DFT results

BaSr3Mg2S4Br4 (Amm2) | r²SCAN (remark: doubtful: the cell and its end members may not have kept one structure) | mixing enthalpy with respect to I4/mmm Ba2MgS2Br2 and I4/mmm Sr2MgS2Br2 2.206 meV/atom